Within PBEsol, Al4 Mg1 Y1 in Immm is found to have a DOS near E_F (about ±0.2 eV) of 0.368 states/eV per atom, an isotropic shear modulus μ (Hill approximation) of 50.46 GPa, a Young's modulus E in the Hill approximation of 121.5 GPa, a directionally averaged bare plasma frequency of 4.773 eV, a direction-averaged ρλ of 15.63 10⁻¹⁶ Ω m² and a polycrystalline Poisson's ratio ν (Hill average) of 0.204. Within LDA, V3Mn2Fe in P4/mmm is found to have a DOS near E_F (about ±0.2 eV) of 0.895 states/eV per atom, a spin polarisation in the vicinity of the Fermi level of 26.26 % and a largest atomic spin magnetic moment of 0.377 Bohr magnetons.